First-principles data

formula; case; functional; remark; result
amorphous HfO2 with 6.7 OH/nm²; "reaction O-HfCl3* + H2O → O-HfCl2(OH)* + HCl (co-reactant's ligand exchange; following O-H* + HfCl4 → O-HfCl3* + HCl; the grafted Hf is bonded to one O and one OH of the surface), A = 1.19 nm² per surface cell"; RPBE//r²SCAN+rVV10; "not checked against measurements; one patch of a glass that a learned potential made"; "precursor-state adsorption energy before reaction (negative = bound) -0.33 eV; reaction energy from separated reactants to separated products 0.39 eV; energy of the separated products relative to the separated reactants, at the best site found 0.09 eV; reaction energy excluding product desorption (separated reactants to adsorbed products) 0.15 eV; desorption energy of the gaseous product 0.24 eV"
clean Cu(111); "reaction Ru(EtCp)2 → C14H17Ru* + H* (by C-H scission; Ru(EtCp)2 = bis(ethylcyclopentadienyl)ruthenium) at a full inhibitor layer of diethyl sulfide (bound by Et2S → C4H9S* + ½ H2; 2.7 per nm²), A = 1.48 nm² per cell"; optB88-vdW//r²SCAN+rVV10; "not checked against measurements; an unconfirmed saddle; the inhibitors move aside, over an unknown barrier"; "apparent barrier (transition state vs. separated reactants) 1.04 eV; activation barrier relative to the adsorbed state 1.90 eV; ΔE‡ shift of the TS level by the inhibitor (inhibited − uninhibited, best site on each) 0.86 eV"